Computed values

gas-phase dissociation Ge(OEt)⁺ → Ge⁺ + OEt
functional: ωB97M-V//ωB97X-D3(BJ)
remark: not checked against measurements; a structure keeps a stray imaginary mode
dissociation energy at 0 K: 4.95 eV

gas-phase dissociation Ti(CH2SiMe3)Cl3⁻ → Ti(CH2SiMe3)Cl2⁻ + Cl
functional: ωB97M-V//ωB97X-D3(BJ)
remark: not checked against measurements
dissociation energy at 0 K: 4.81 eV

gas-phase elimination of atomic bromine from SbFBr2⁺ yielding SbFBr⁺
functional: ωB97M-V//ωB97X-D3(BJ)
remark: not checked against measurements
dissociation energy at 0 K: 1.04 eV

the gas-phase dissociation Co(C2Me2)(CO)(NO)⁺ → Co(C2Me2)(NO) + CO⁺, C2Me2: 2-butyne
functional: ωB97M-V//ωB97X-D3(BJ)
remark: not checked against measurements; spin-contaminated
dissociation energy at 0 K: 8.40 eV

GeH2FCl⁺ → H⁺ + GeHFCl in the gas phase
functional: ωB97M-V//ωB97X-D3(BJ)
remark: not checked against measurements
dissociation energy at 0 K: 5.42 eV

gas-phase dissociation AlMe(NMe2)2⁻ → AlMe(NMe2)⁻ + NMe2
functional: ωB97M-V//ωB97X-D3(BJ)
remark: not checked against measurements; the ion is at best metastable
dissociation energy at 0 K: 2.58 eV

gas-phase dissociation Rh(Me-amd)(C2H4)⁻ → Rh(C2H4)⁻ + Me-amd, Me-amd: N,N'-dimethylacetamidinato
functional: ωB97M-V//ωB97X-D3(BJ)
remark: not checked against measurements; spin-contaminated
dissociation energy at 0 K: 3.52 eV

the gas-phase dissociation ZnH(NHtBu)⁻ → Zn(NHtBu)⁻ + H
functional: ωB97M-V//ωB97X-D3(BJ)
remark: not checked against measurements; the ion is at best metastable
dissociation energy at 0 K: 1.90 eV

gas-phase dissociation Sn(tBu)(NMe2)3⁻ → Sn(NMe2)3 + tBu⁻
functional: ωB97M-V//ωB97X-D3(BJ)
remark: not checked against measurements
dissociation energy at 0 K: 2.53 eV

the gas-phase dissociation Al(allyl)Me2⁺ → AlMe2 + allyl⁺
functional: ωB97M-V//ωB97X-D3(BJ)
remark: not checked against measurements
dissociation energy at 0 K: 3.28 eV

the gas-phase dissociation Co(CO)(NO)⁺ → Co(CO)⁺ + NO
functional: ωB97M-V//ωB97X-D3(BJ)
remark: not checked against measurements; unsure, as CCSD(T) disagrees; spin-contaminated
dissociation energy at 0 K: 1.31 eV

RuH2(CO)4⁻(g) → RuH2(CO)3⁻(g) + CO(g)
functional: ωB97M-V//ωB97X-D3(BJ)
remark: not checked against measurements
dissociation energy at 0 K: 0.16 eV

the gas-phase dissociation Si(OH)(OtBu)2⁻ → Si(OtBu)2 + OH⁻
functional: ωB97M-V//ωB97X-D3(BJ)
remark: not checked against measurements
dissociation energy at 0 K: 3.01 eV

gas-phase dissociation Ge(NHMe)(NEtMe)⁻ → Ge(NEtMe) + NHMe⁻
functional: ωB97M-V//ωB97X-D3(BJ)
remark: not checked against measurements; the ion is at best metastable
dissociation energy at 0 K: 2.69 eV

gas-phase dissociation La(vinyl)Cl2⁻ → La(vinyl)Cl + Cl⁻
functional: ωB97M-V//ωB97X-D3(BJ)
remark: not checked against measurements
dissociation energy at 0 K: 2.82 eV

gas-phase dissociation HfCl4(py)⁻ → HfCl3(py)⁻ (rearranged) + Cl, py: pyridine
functional: ωB97M-V//ωB97X-D3(BJ)
remark: not checked against measurements
dissociation energy at 0 K: 4.07 eV